First-principles data

We ran HSE06+D3(BJ) on trigonal GeBiTe<sub>3</sub> (P-31m) and found that its calculated largest spacing between adjacent energy levels near the Fermi level is 0.946 eV and its calculated energy gap between occupied and unoccupied states is 0.946 eV.

We ran PBEsol+D3 on KLi2AsBr6 (R-3) and found that its hole effective mass m<sub>h</sub>* harmonically averaged over directions is 2.186 mₑ.

When monoclinic ordered Zn<sub>0.6</sub>Hg<sub>0.4</sub>Se<sub>0.4</sub>Te<sub>0.6</sub> (Cm) is calculated with HSE06, the calculated band-gap energy is 1.0 eV.

We ran r²SCAN on Ge substituting for Pd in Pd (Fm-3m) (1 in 27) and found that its substitution energy E<sub>sub</sub> is -1.7 eV.

When a (010)-oriented surface of orthorhombic HfIrAl<sub>2</sub> (Cmcm) (film thickness 4.8 Å) is calculated with HSE06, the near-Fermi-level density of states (DOS, window half-width ≈ 0.2 eV) is 0.774 states/eV per atom.

When monoclinic SrWF<sub>5</sub> (C2/c) is calculated with HSEsol, the calculated energy gap between occupied and unoccupied states is 0.000 eV.

We ran PET-MAD-S 1.6 (machine-learned potential) on rhombohedral AgCu<sub>3</sub>Al<sub>3</sub> (R3m) and found that its shear modulus (VRH average) is 45.89 GPa, its Young's modulus (Voigt–Reuss–Hill average) is 120.0 GPa, its elastic constant C<sub>11</sub> is 167.7 GPa, its elastic constant C<sub>12</sub> is 76.02 GPa, its elastic constant C<sub>13</sub> is 69.06 GPa and its elastic constant C<sub>33</sub> is 173.8 GPa.

When Hg<sub>Zn</sub> (site 2 of 2) in hexagonal La<sub>4</sub>Zn<sub>3</sub>Si<sub>5</sub> (P-6m2) (1 of 9 replaced) is calculated with HSE06, the substitution energy E<sub>sub</sub> is 0.3 eV.